elementary step Al(Me-AMD)I* → AlI* + Me-AMD* over the Al–Rh-terminated (110) surface of RhAl, Me-amd: N,N'-dimethylacetamidinate
functional: harmonic transition-state theory on RPBE//rev-vdW-DF2
remark: DFT didn't follow the whole path
base-10 logarithm of the per-site reverse rate constant in s⁻¹ at 300 °C and unit coverages: 9.6

polar orthorhombic (Pca21) HfO2 with Sr on 6.25% of the cation sites and compensating vacancies on 3.12% of the O sites, with the dopants filling adjacent cation planes in turn, normal to the polar phase's b axis, stress-free, Hf30Sr2O62 cell, uniform polarization reversal through the tetragonal structure
functional: r2SCAN+rVV10
remark: the tetragonal structure is no minimum here, so the path may pass by others
volume per cation at the transition state: 33.64 Å^3
theoretical energy gap (at the transition state): 3.95 eV

halite-type Al<sub>0.83</sub>Sc<sub>0.17</sub>N with yttrium replacing 2.08% of the host cations, zero pressure, one Al<sub>39</sub>Sc<sub>8</sub>YN<sub>48</sub> SQS
functional: DFT-LDA
remark: not checked against measurements
lattice parameter a: 4.121 Å

Si2=N• dangling bond near the Si<sub>3</sub>N<sub>4</sub>/Si(001) interface, 1.6 Å into the amorphous Si3N4 from interface 1, total charge 0, reaction: N-H + H′2 → N-H′ + HH′
functional: r2SCAN+rVV10
remark: one path at one site in one model; more than one step, with one saddle converged; not checked against measurements
ΔE<sub>TS</sub> relative to a lone neutral passivated DB and H<sub>2</sub> gas: 2.72 eV

gallium oxide (Ga<sub>2</sub>O<sub>3</sub>) (R-3c), 1/3[01-1-1](01-12) slip, cut between adjacent atomic planes with a spacing of 1.43 Å
functional: PBEsol on r2SCAN geometries
remark: not checked against measurements
unstable stacking-fault energy, relaxed only along the normal: 3298 mJ/m²

Si-doped Pca21 HfO<sub>2</sub>, 12.5% of cation sites, with (100)-layered dopants occupying adjacent cation planes in sequence, fully relaxed (zero stress), Hf<sub>28</sub>Si<sub>4</sub>O<sub>64</sub> supercell, single ferroelectric domain, Voigt axes 1 ∥ long lattice vector and 3 ∥ P counted from fluorite
functional: GGA-PBEsol
remark: not checked against measurements
elastic modulus C11: 350 GPa
elastic modulus C22: 372 GPa
elastic modulus C33: 374 GPa
elastic modulus C23: 137 GPa
elastic modulus C13: 113 GPa
elastic modulus C12: 143 GPa

reaction of NH<sub>2</sub>OH, via its O atom, with the ZrO<sub>2</sub> cluster model Zr(OH)<sub>3</sub>-OZr(OH)<sub>3</sub> that breaks the Zr–O bond in aqueous solution, 3 additional explicit waters, etchant concentration 1 mol L⁻¹, via initial coordination of the entering ligand to the metal, not the lowest route located
functional: ωB97M-V/SMD//B3LYP-D4
remark: this method missed its lab check; the metal has fewer neighbors than in many solids, so may react far more easily than its film; the metal may hold too few waters; ωB97M-V's barriers on metals are below measured ones; forms with a further bridge, which can be much lower, were left out
ΔG‡ at 25 °C (maximum rise in G from the reactants or any prior minimum): 76.1 kJ mol⁻¹

surface decomposition of CH<sub>3</sub>CCH* to CH<sub>3</sub>CC* + H* on the Si termination of tetragonal-phase MoSi<sub>2</sub>(112)
functional: rev-vdW-DF2
remark: not checked against measurements; the surface itself rearranges
Δ<sub>r</sub>E for separately adsorbed species: -0.28 eV

gas-phase reaction Al(CH3)3 + SiH3NHSiH3 → Al(N(SiH3)2)(CH3)2 + CH4, second reactant: a molecular model of an imide bridge; surface modeled: silicon nitride
functional: r2SCAN-D4//ωB97X-D3(BJ)
remark: not checked against measurements
activation enthalpy at 298 K relative to the separated reactants on the singlet surface: -9.5 kJ mol⁻¹

the reaction Ni(iPr-amd)2* → Ni(CH3CH(CH2)NC(CH3)NCH(CH3)CH3)(iPr-amd)* + H* on Al/Ni-terminated NiAl(110) precovered with 21.9 Ni per nm², 1.64 nm² cell, iPr-amd: N,N'-diisopropylacetamidinate
functional: rev-vdW-DF2
remark: this method missed its lab check on clean surfaces' barriers; the barrier may be far too high, as the path may not begin at the reactant's lowest pose
barrier height from the adsorbed reactant to the transition state: 0.85 eV
E<sub>a</sub>,app (from the gas-phase reactant): -2.82 eV

the aqueous cleavage of the Ge-H bond of GeH(GeH3)2-H (a cluster model of germanium) by OH⁻, 3 further explicit waters, etchant at 1 mol/L, an alternative to the lowest path found, direct path with no adduct
functional: DLPNO-CCSD(T)/CBS//B3LYP-D4 plus ωB97M-V/SMD solvation
remark: this method missed its lab check; ωB97M-V's barriers for Ge and SiGe are far above those from measured etch rates
ΔG‡ at 25 °C (maximum rise in G from the reactants or any prior minimum): 149.8 kJ mol⁻¹

isolated S⁰–Mo⁰ atom pair, zero of energy at infinitely separated atoms, lowest electronic state obtained
functional: scalar-relativistic MP2
remark: not checked against measurements
interaction potential at an internuclear distance of 0.6 Å: 717.6 eV
interaction potential at an internuclear distance of 0.7 Å: 442.2 eV
interaction potential at an internuclear distance of 0.8 Å: 280.2 eV
interaction potential at an internuclear distance of 0.9 Å: 176.7 eV
interaction potential at an internuclear distance of 1 Å: 109.3 eV
interaction potential at an internuclear distance of 1.1 Å: 67.77 eV

HCHO adsorbed on Si-terminated IrSi(011) (axes b < a < c)
functional: rev-vdW-DF2
ΔZPVE on adsorption: 0.11 eV
q<sub>ads</sub> (Bader): -0.90 e
change in work function due to adsorption of one adsorbate per 1.57 nm²: 0.09 eV
highest unscaled harmonic adsorbate frequency ω<sub>max</sub>: 2980 cm^-1

amorphous mixed oxide of indium, gallium and zinc in the atomic proportions 1:1:2, O atom (neighbours Ga at 1.82 Å (which has 4 O), Zn at 1.90 Å (5 O), Zn at 2.03 Å (4 O), Zn at 2.22 Å (5 O)), pristine, quenched model 4
functional: r2SCAN meta-GGA
remark: not checked against measurements; a learned potential made the glass
initial-state oxygen 1s core-electron binding energy minus its mean value in the film without defects: -0.54 eV

the gas-phase dissociative ionization e⁻ + SiFBr → SiF + Br⁺ + 2 e⁻
functional: CCSD(T)//ωB97X-D3(BJ)
remark: not checked against measurements
E<sub>th</sub> (thermochemical, 0 K): 15.55 eV

monoclinic HfO2 (P21/c), interstitial H next to interstitial H, charge -1, spin 1/2, about Ci symmetry, nucleus: Hf with 2 H at 2.05 to 2.49 Å and 7 O at 2.07 to 2.28 Å, 2.05 Å from the atom with the most spin, mean of 2 alike
functional: r2SCAN on HSE06 geometries
remark: this charge is never the stable one
∫(ρ↑ − ρ↓) dV over the atom's Voronoi cell: 0.131 electrons